Relaxed structures from a DFT study of As on Ga's site at the Ga core of the perfect 60° dislocation in GaP (F-43m)

They can include metastable forms and reference structures, such as a clean host or a free molecule. Learned potentials proposed many of the starting structures, and made any amorphous part.

The defect in the dipole's cell (AsGa287P288, charge +1, net moment 1 μB), relaxed in r2SCAN:
576
Lattice="18.2202 -18.9769 -0.8794 21.7806 18.9769 0.4988 0 0 15.4207" pbc="T T T"
P 23.896 -0.408 -0.179
P 22.129 -3.557 0.015
Ga 17.612 -2.766 -0.012
Ga 24.349 -2.754 0.02
P 20.07 -6.717 0.148
Ga 22.289 -5.926 0.132
P 15.458 -3.602 0.064
P 19.858 -16.205 0.179
Ga 15.507 -15.424 0.233
Ga 22.142 -15.405 0.185
P 22.298 -13.034 0.216
Ga 24.568 -12.27 0.245
Ga 17.865 -12.248 0.239
P 17.907 -9.886 0.241
P 24.622 -9.874 0.22
Ga 20.123 -9.084 0.204
P 26.882 -6.642 0.198
Ga 15.628 -5.955 0.195
P 29.181 -3.298 0.168
P 15.653 -13.068 0.294
Ga 13.516 -9.128 0.341
Ga 26.875 -9.066 0.267
P 13.46 -6.793 0.327
Ga 29.138 -5.761 0.256
Ga 11.193 -2.945 0.338
P 10.686 -0.674 0.262
Ga 31.64 -2.68 0.433
P 11.318 -9.91 0.474
Ga 9.104 -6.133 0.576
P 32.338 -0.374 0.562
P 38.922 -0.423 0.604
Ga 34.63 0.41 0.61
P 6.882 -6.781 0.684
P 9.101 -3.843 0.694
Ga 4.986 -2.746 0.83
P 35.064 2.751 0.791
Ga 33.104 6.749 0.922
P 5.536 -0.427 1.02
Ga 7.88 0.314 1.038
Ga 1.195 0.426 0.986
Ga 30.896 3.774 0.987
P 30.874 6.077 1.038
P 8.492 2.641 1.114
Ga 28.663 9.881 1.121
P 10.879 5.785 1.234
Ga 26.478 6.83 1.218
P 13.132 9.088 1.243
P 26.452 9.149 1.219
Ga 10.91 3.336 1.269
P 24.33 5.948 1.329
Ga 13.126 6.666 1.301
P 19.873 9.082 1.337
Ga 15.391 9.874 1.307
Ga 22.088 9.889 1.313
P 15.455 12.262 1.298
P 22.146 12.251 1.331
Ga 17.726 13.03 1.343
Ga 24.361 13.073 1.293
P 15.625 2.735 1.44
P 28.742 2.962 1.383
Ga 24.465 3.597 1.417
P 17.694 5.918 1.376
Ga 19.911 6.716 1.374
P 17.93 15.398 1.39
P 24.537 15.429 1.363
Ga 20.215 16.213 1.403
P 22.312 2.755 1.481
Ga 17.841 3.55 1.464
P 13.87 -0.498 1.56
Ga 16.022 0.38 1.624
P 20.512 -0.421 1.692
Ga 22.68 0.408 1.68
P 27.249 -0.31 1.768
P 18.751 -3.57 1.938
Ga 20.941 -2.768 1.908
P 25.596 -3.477 1.991
Ga 14.35 -2.81 1.982
Ga 27.876 -2.652 2.042
P 16.548 -16.236 2.145
Ga 18.789 -15.402 2.114
Ga 21.193 -12.237 2.143
P 21.246 -9.865 2.133
Ga 23.487 -9.076 2.136
P 16.74 -6.74 2.124
P 23.457 -6.691 2.075
Ga 18.932 -5.931 2.064
Ga 25.697 -5.874 2.102
P 18.954 -13.038 2.158
Ga 14.593 -12.253 2.23
P 27.996 -9.914 2.212
Ga 16.804 -9.095 2.17
P 30.268 -6.617 2.215
P 12.262 -3.727 2.246
P 14.611 -9.911 2.251
Ga 12.374 -6.046 2.278
Ga 32.562 -5.9 2.34
Ga 10.224 -9.159 2.424
P 32.731 -3.519 2.373
Ga 35.077 -2.762 2.44
P 10.201 -6.853 2.477
P 35.618 -0.431 2.535
Ga 37.891 0.397 2.539
Ga 31.556 0.64 2.482
As 29.086 0.905 2.452
Ga 5.842 -5.967 2.637
P 5.935 -3.628 2.732
Ga 8.146 -2.968 2.664
Ga 34.101 3.626 2.745
P 34.168 5.957 2.824
P 2.212 -0.395 2.916
Ga 4.501 0.417 2.941
P 31.888 2.936 2.878
P 8.777 -0.704 2.999
P 5.009 2.755 2.99
Ga 7.357 3.478 3.037
Ga 29.785 6.847 2.983
P 29.77 9.154 3.027
P 7.463 5.875 3.058
P 27.566 6.164 3.15
Ga 9.746 6.63 3.141
P 12.171 2.616 3.235
Ga 27.594 3.879 3.212
P 16.519 9.079 3.246
P 23.181 9.095 3.235
Ga 12.007 9.926 3.151
Ga 25.372 9.92 3.169
P 25.41 12.26 3.205
P 25.566 2.796 3.344
Ga 14.41 3.502 3.328
P 14.302 5.89 3.251
P 21.034 5.924 3.307
Ga 16.542 6.698 3.29
Ga 23.225 6.741 3.26
Ga 18.759 9.868 3.264
P 18.825 12.238 3.271
Ga 21.065 13.043 3.268
P 21.264 15.406 3.325
Ga 23.51 16.243 3.306
Ga 12.625 0.255 3.384
P 18.998 2.751 3.415
Ga 21.185 3.563 3.395
P 17.185 -0.423 3.599
P 23.803 -0.416 3.643
Ga 19.365 0.398 3.593
Ga 25.936 0.444 3.603
Ga 17.62 -2.765 3.848
P 15.469 -3.601 3.927
P 22.117 -3.564 3.863
Ga 24.331 -2.75 3.874
P 19.851 -16.207 4.036
Ga 22.135 -15.403 4.037
P 20.065 -6.72 3.998
Ga 22.283 -5.93 3.985
P 29.185 -3.288 4.036
Ga 15.505 -15.427 4.084
P 15.651 -13.069 4.141
P 22.296 -13.032 4.07
Ga 24.567 -12.27 4.095
Ga 17.863 -12.25 4.091
P 17.904 -9.888 4.092
P 24.621 -9.873 4.074
Ga 20.119 -9.086 4.056
Ga 26.875 -9.066 4.118
P 26.883 -6.64 4.054
Ga 15.637 -5.953 4.054
Ga 29.138 -5.754 4.114
P 10.67 -0.686 4.136
Ga 13.531 -9.138 4.195
P 13.478 -6.813 4.183
Ga 11.188 -2.955 4.193
P 11.33 -9.894 4.327
Ga 31.652 -2.647 4.288
Ga 9.104 -6.137 4.434
P 32.311 -0.34 4.444
P 6.881 -6.782 4.541
P 38.895 -0.422 4.472
Ga 34.602 0.406 4.468
P 9.096 -3.847 4.551
P 35.066 2.744 4.647
Ga 4.98 -2.75 4.684
Ga 1.168 0.426 4.846
Ga 30.876 3.837 4.844
Ga 33.119 6.772 4.772
P 5.51 -0.428 4.875
Ga 7.849 0.295 4.897
P 30.893 6.128 4.877
P 8.481 2.625 4.972
Ga 28.662 9.881 4.981
P 28.679 3.196 5.11
Ga 10.9 3.312 5.118
P 10.878 5.769 5.091
Ga 26.47 6.848 5.11
P 13.131 9.082 5.099
P 26.447 9.164 5.095
Ga 24.358 13.069 5.149
Ga 29.032 0.933 5.235
P 17.691 5.912 5.232
P 24.326 5.954 5.187
Ga 13.123 6.658 5.155
Ga 19.909 6.712 5.229
P 19.872 9.078 5.193
Ga 15.388 9.873 5.165
Ga 22.088 9.885 5.17
P 22.145 12.247 5.188
P 15.452 12.264 5.159
Ga 17.723 13.031 5.201
P 24.534 15.425 5.22
P 15.617 2.726 5.296
P 22.305 2.756 5.34
Ga 17.835 3.543 5.32
Ga 24.453 3.602 5.254
P 17.918 15.4 5.252
Ga 20.203 16.212 5.26
P 13.838 -0.508 5.443
P 27.133 -0.313 5.547
Ga 16.002 0.368 5.487
Ga 22.687 0.41 5.548
P 20.521 -0.42 5.558
P 18.76 -3.572 5.794
P 25.574 -3.499 5.838
Ga 14.356 -2.814 5.843
Ga 20.947 -2.767 5.765
P 23.447 -6.701 5.928
Ga 18.937 -5.933 5.919
Ga 27.824 -2.616 5.871
P 16.538 -16.236 6.002
Ga 18.782 -15.405 5.971
P 18.948 -13.04 6.013
Ga 21.188 -12.241 5.998
P 21.24 -9.869 5.987
Ga 16.808 -9.1 6.026
Ga 23.48 -9.083 5.99
P 16.747 -6.744 5.979
Ga 25.683 -5.884 5.955
Ga 14.594 -12.265 6.082
P 14.62 -9.928 6.103
P 27.995 -9.914 6.065
P 30.266 -6.615 6.07
Ga 12.38 -6.083 6.125
P 12.277 -3.766 6.076
Ga 32.556 -5.884 6.199
P 32.713 -3.498 6.241
Ga 10.225 -9.169 6.28
P 10.199 -6.863 6.334
Ga 35.06 -2.757 6.303
Ga 31.222 0.676 6.305
P 35.57 -0.422 6.41
Ga 37.86 0.399 6.41
Ga 5.842 -5.97 6.493
Ga 8.147 -2.974 6.522
P 5.935 -3.63 6.587
Ga 34.071 3.623 6.585
P 31.872 2.923 6.698
P 34.166 5.955 6.672
P 2.192 -0.398 6.768
Ga 4.466 0.426 6.782
P 5 2.758 6.843
Ga 29.79 6.837 6.838
P 8.768 -0.709 6.875
Ga 7.35 3.483 6.884
P 7.459 5.878 6.91
P 29.77 9.144 6.885
P 27.58 6.13 7.027
Ga 9.743 6.63 6.989
Ga 12.006 9.927 7.004
Ga 25.367 9.93 7.038
P 12.164 2.603 7.107
Ga 27.609 3.829 7.054
P 14.3 5.884 7.107
Ga 16.542 6.694 7.146
Ga 23.222 6.74 7.118
P 16.518 9.075 7.101
P 23.18 9.095 7.094
Ga 18.759 9.865 7.12
P 18.824 12.235 7.126
P 25.407 12.266 7.067
Ga 21.063 13.039 7.124
P 25.553 2.823 7.197
Ga 14.411 3.496 7.187
P 21.032 5.924 7.165
P 21.257 15.402 7.178
Ga 23.499 16.238 7.158
Ga 12.681 0.266 7.33
P 18.998 2.749 7.272
Ga 21.184 3.565 7.251
P 17.195 -0.427 7.449
Ga 19.37 0.396 7.448
Ga 25.997 0.503 7.435
P 23.86 -0.399 7.505
P 22.123 -3.558 7.721
Ga 17.628 -2.769 7.703
Ga 24.338 -2.744 7.724
Ga 22.285 -5.927 7.84
P 15.478 -3.608 7.781
P 19.849 -16.206 7.893
Ga 15.49 -15.427 7.939
Ga 22.134 -15.405 7.894
P 22.293 -13.034 7.926
Ga 17.859 -12.251 7.947
Ga 24.564 -12.271 7.949
P 24.618 -9.876 7.928
Ga 20.119 -9.086 7.913
P 20.067 -6.719 7.856
P 26.877 -6.645 7.905
Ga 15.641 -5.962 7.908
P 29.156 -3.289 7.872
P 15.646 -13.069 8.002
P 17.904 -9.889 7.951
Ga 13.535 -9.166 8.044
Ga 26.872 -9.068 7.97
P 13.491 -6.845 8.026
Ga 29.128 -5.75 7.961
Ga 11.22 -3.097 8.039
P 10.705 -0.813 7.989
Ga 31.601 -2.615 8.147
P 11.328 -9.911 8.182
Ga 9.099 -6.159 8.294
P 38.899 -0.422 8.325
P 32.143 -0.276 8.273
Ga 34.493 0.427 8.317
P 6.876 -6.795 8.397
P 9.085 -3.867 8.411
Ga 4.965 -2.752 8.527
P 35.043 2.752 8.494
Ga 33.114 6.753 8.624
P 5.475 -0.42 8.708
Ga 7.773 0.311 8.729
Ga 1.176 0.426 8.708
Ga 30.9 3.793 8.665
P 30.89 6.091 8.731
P 8.466 2.627 8.822
Ga 28.661 9.869 8.837
P 28.737 3.026 8.905
P 10.874 5.779 8.945
Ga 10.89 3.332 8.974
P 24.327 5.955 9.047
Ga 13.125 6.662 9.009
Ga 26.477 6.839 8.964
P 13.13 9.085 8.952
P 26.447 9.155 8.955
Ga 15.388 9.876 9.017
Ga 22.088 9.885 9.028
P 22.144 12.246 9.044
P 15.452 12.268 9.01
Ga 24.356 13.066 9.011
Ga 24.451 3.605 9.115
P 17.695 5.915 9.089
Ga 19.913 6.714 9.088
P 19.873 9.079 9.05
Ga 17.723 13.034 9.054
P 17.92 15.401 9.104
P 24.523 15.424 9.073
Ga 20.205 16.212 9.116
P 15.627 2.729 9.154
P 22.306 2.754 9.196
Ga 17.844 3.548 9.177
P 13.896 -0.492 9.331
Ga 16.054 0.376 9.346
P 20.529 -0.42 9.412
P 27.152 -0.339 9.414
Ga 22.698 0.408 9.392
Ga 20.949 -2.768 9.622
P 18.761 -3.572 9.654
P 25.573 -3.509 9.693
Ga 14.37 -2.822 9.696
Ga 27.829 -2.653 9.737
Ga 29.049 0.877 9.696
Ga 18.777 -15.404 9.826
P 21.239 -9.871 9.844
Ga 23.479 -9.085 9.845
P 16.746 -6.743 9.838
P 23.446 -6.704 9.784
Ga 18.937 -5.933 9.777
Ga 25.683 -5.892 9.809
P 16.53 -16.235 9.855
P 18.946 -13.041 9.869
Ga 14.595 -12.255 9.946
Ga 21.186 -12.242 9.854
P 27.995 -9.909 9.918
Ga 16.807 -9.098 9.884
P 30.265 -6.611 9.918
P 12.325 -3.844 9.928
P 14.616 -9.916 9.972
Ga 12.408 -6.144 9.978
Ga 32.555 -5.878 10.045
Ga 10.223 -9.181 10.135
P 32.711 -3.489 10.075
Ga 35.059 -2.75 10.15
P 10.208 -6.875 10.188
P 35.551 -0.412 10.23
Ga 37.848 0.401 10.248
Ga 5.83 -5.989 10.347
Ga 31.358 0.68 10.326
P 5.891 -3.648 10.434
Ga 8.087 -3.001 10.361
Ga 34.092 3.633 10.449
P 34.17 5.962 10.533
P 10.765 -0.945 10.628
P 2.22 -0.394 10.629
P 31.893 2.951 10.568
P 8.62 -0.698 10.674
Ga 4.507 0.425 10.662
P 5.007 2.762 10.701
Ga 7.351 3.489 10.74
Ga 29.801 6.82 10.687
P 29.77 9.13 10.739
P 7.46 5.882 10.767
Ga 9.742 6.639 10.846
Ga 27.647 3.773 10.851
P 27.601 6.08 10.861
Ga 12.007 9.931 10.857
Ga 25.372 9.906 10.904
P 25.401 12.247 10.927
P 12.165 2.659 10.971
P 25.571 2.804 11.043
Ga 14.428 3.514 11.044
P 14.304 5.897 10.961
P 21.038 5.922 11.023
Ga 16.546 6.702 11
Ga 23.228 6.739 10.978
P 16.52 9.081 10.954
P 23.18 9.091 10.953
Ga 18.76 9.87 10.974
P 18.826 12.239 10.98
Ga 21.065 13.043 10.979
P 21.265 15.406 11.034
Ga 23.51 16.246 11.018
P 19.007 2.75 11.131
Ga 21.194 3.562 11.111
Ga 12.666 0.347 11.164
P 17.214 -0.424 11.316
Ga 19.39 0.399 11.312
Ga 25.979 0.477 11.301
P 23.85 -0.415 11.362
P 15.479 -3.606 11.643
P 22.123 -3.563 11.578
Ga 17.631 -2.768 11.564
Ga 24.34 -2.758 11.581
P 19.85 -16.204 11.745
P 20.067 -6.721 11.713
Ga 22.284 -5.931 11.697
P 29.17 -3.294 11.734
Ga 15.498 -15.424 11.8
Ga 22.136 -15.403 11.751
P 22.295 -13.033 11.782
Ga 24.565 -12.269 11.807
Ga 17.861 -12.25 11.805
P 17.904 -9.888 11.807
P 24.619 -9.875 11.784
Ga 20.12 -9.087 11.769
Ga 26.873 -9.068 11.827
P 26.88 -6.646 11.761
Ga 15.639 -5.96 11.767
Ga 29.134 -5.756 11.818
Ga 11.179 -2.998 11.789
P 15.648 -13.067 11.861
Ga 13.531 -9.149 11.921
P 13.483 -6.824 11.919
P 11.327 -9.909 12.042
Ga 31.633 -2.643 12.005
Ga 9.11 -6.133 12.136
P 6.886 -6.788 12.248
P 9.084 -3.829 12.242
P 38.901 -0.419 12.163
P 32.281 -0.326 12.194
Ga 34.581 0.418 12.189
Ga 4.989 -2.743 12.398
P 35.055 2.754 12.36
Ga 30.902 3.795 12.535
Ga 33.115 6.755 12.484
P 5.572 -0.419 12.577
Ga 7.916 0.347 12.642
Ga 1.179 0.427 12.555
P 30.891 6.093 12.594
P 8.497 2.665 12.681
Ga 28.668 9.87 12.691
P 28.746 2.992 12.754
P 10.878 5.804 12.803
Ga 26.512 6.776 12.824
P 13.133 9.092 12.806
P 26.467 9.111 12.812
Ga 10.914 3.373 12.856
P 17.694 5.918 12.942
P 24.34 5.947 12.903
Ga 13.131 6.673 12.867
Ga 19.911 6.717 12.94
P 19.872 9.082 12.904
Ga 15.39 9.88 12.87
Ga 22.087 9.889 12.883
P 15.453 12.27 12.858
P 22.147 12.251 12.899
Ga 17.724 13.036 12.906
Ga 24.359 13.078 12.862
P 17.923 15.404 12.949
P 24.538 15.435 12.931
P 15.627 2.739 13.008
Ga 17.846 3.55 13.031
Ga 24.477 3.6 12.968
Ga 20.208 16.215 12.967
P 13.843 -0.49 13.124
P 22.327 2.752 13.054
Ga 16.013 0.384 13.178
P 20.549 -0.417 13.278
P 27.169 -0.351 13.271
Ga 22.724 0.408 13.265
P 18.764 -3.57 13.512
Ga 14.338 -2.816 13.536
Ga 20.954 -2.767 13.48
Ga 29.101 0.825 13.486
P 23.448 -6.704 13.64
Ga 18.939 -5.932 13.634
P 25.576 -3.514 13.552
Ga 27.834 -2.665 13.595
P 16.544 -16.234 13.711
Ga 18.786 -15.402 13.682
P 18.951 -13.039 13.725
Ga 21.19 -12.24 13.71
P 21.242 -9.87 13.699
Ga 16.808 -9.096 13.74
Ga 23.481 -9.085 13.702
P 16.748 -6.741 13.695
Ga 25.685 -5.896 13.666
Ga 14.595 -12.256 13.804
P 14.617 -9.918 13.833
P 27.995 -9.905 13.777
P 30.269 -6.615 13.776
Ga 12.362 -6.023 13.833
P 12.229 -3.688 13.772
Ga 32.562 -5.897 13.902
P 32.73 -3.516 13.932
Ga 10.223 -9.166 13.988
P 10.197 -6.855 14.04
Ga 35.078 -2.762 14.006
P 35.616 -0.429 14.093
Ga 37.891 0.399 14.106
Ga 5.845 -5.968 14.199
Ga 8.15 -2.97 14.229
Ga 31.391 0.664 14.158
P 5.939 -3.627 14.296
Ga 34.089 3.633 14.311
P 31.886 2.94 14.436
P 34.168 5.96 14.393
P 2.229 -0.392 14.471
Ga 4.525 0.418 14.505
Ga 29.802 6.821 14.549
P 8.791 -0.707 14.553
P 5.013 2.76 14.554
Ga 7.357 3.493 14.608
P 7.463 5.885 14.624
P 29.77 9.132 14.597
P 27.628 6.01 14.748
Ga 9.744 6.645 14.711
Ga 12.009 9.929 14.715
Ga 25.372 9.924 14.731
P 12.179 2.633 14.808
Ga 27.687 3.673 14.754
P 14.305 5.898 14.817
Ga 23.224 6.738 14.827
P 16.519 9.083 14.808
P 23.183 9.094 14.802
Ga 18.759 9.871 14.829
P 18.826 12.241 14.833
P 25.412 12.264 14.769
Ga 21.065 13.046 14.833
P 25.577 2.797 14.914
Ga 14.418 3.513 14.897
P 21.034 5.924 14.872
Ga 16.546 6.703 14.855
P 21.267 15.409 14.886
Ga 23.512 16.247 14.872
Ga 12.649 0.274 14.968
P 19.003 2.752 14.981
Ga 21.191 3.564 14.96
P 17.182 -0.423 15.151
Ga 19.361 0.397 15.151
Ga 26.039 0.487 15.172
